DFT results

hydroxylated monoclinic HfO₂(1̄11) slab with a terminal OH density of 2.3 nm⁻² and a bridging OH density of 2.3 nm⁻², bis(cyclopentadienyl)ruthenium adsorbed, surface cell area 1.31 nm², p = 10 Pa; transition-state theory on rev-vdW-DF2//r²SCAN+rVV10 (remark: not checked against measurements; the reference surface relaxed to a lower form); log10 of the equilibrium fractional coverage by the intact molecule, ignoring reactions (250 °C): -7.0
clean W(110), tetrakis(ethylmethylamido)hafnium adsorbed on a full inhibitor layer of butanethiol (bound by BuSH → C4H9S* + ½ H2; 6.1 per nm²), surface cell area 1.48 nm², p = 10 Pa; transition-state theory on r²SCAN+rVV10 (remark: not checked against measurements; with estimated vibrations); log10 of the equilibrium fractional coverage by the intact molecule, ignoring reactions (250 °C): -11.8
bare (100) face of TiN, Mo(CO)6 adsorbed on a full inhibitor layer of benzenethiol (bound by PhSH → C6H5S* + ½ H2; 2.8 per nm²), less one molecule per cell,, surface cell area 1.78 nm², p = 10 Pa; transition-state theory on r²SCAN+rVV10 (remark: not checked against measurements; its electronic state is in doubt; with estimated vibrations); log10 of the equilibrium fractional coverage by the intact molecule, ignoring reactions (250 °C): -5.3
clean Ru(0001), triethylaluminium adsorbed on a full inhibitor layer of butanethiol (bound by BuSH → C4H9S* + ½ H2; 5.7 per nm²), surface cell area 1.57 nm², p = 10 Pa; transition-state theory on rev-vdW-DF2//r²SCAN+rVV10 (remark: not checked against measurements; with estimated vibrations); log10 of the equilibrium fractional coverage by the intact molecule, ignoring reactions (250 °C): -9.7
amorphous SiO2 with 4.1 OH per nm², dicarbonyl(methylcyclopentadienyl)(nitrosyl)molybdenum adsorbed on a full inhibitor layer of acetic acid (bound by AcOH + OH* → C2H3O2* + H2O; 3.4 per nm²), less one molecule per cell,, 1.45 nm² cell, gas at 10 Pa; transition-state theory on ωB97M-V//r²SCAN+rVV10 (remark: not checked against measurements; one patch of a glass that a learned potential made; the slab has a lower form; with estimated vibrations); log10 of the equilibrium fractional coverage by the intact molecule, ignoring reactions (250 °C): -6.5
clean Cu(111), (benzene)(1,3-cyclohexadiene)ruthenium adsorbed on a full inhibitor layer of aniline (bound by aniline → C6H6N* + ½ H2; 5.4 per nm²), less one molecule per cell,, surface cell area 1.48 nm², p = 10 Pa; transition-state theory on r²SCAN+rVV10 (remark: not checked against measurements; with estimated vibrations); log10 of the equilibrium fractional coverage by the intact molecule, ignoring reactions (250 °C): -8.2